Formula  Space group  Case  Theory  Remark  Result
InSbSe₄  P2/m  conduction-band electrons  HSE06 with spin–orbit coupling  -  Seebeck coefficient at 600 K (doping 1e+18 per cm³) -31 μV/K; Seebeck coefficient at 600 K (doping 1e+19 per cm³) -75 μV/K; Seebeck coefficient at 600 K (doping 1e+20 per cm³) -130 μV/K
β-SnSe  Cmcm  -  r²SCAN+rVV10  has imaginary modes  most imaginary phonon frequency -64 cm-1; highest phonon frequency 196 cm-1; highest longitudinal phonon frequency at gamma 195 cm-1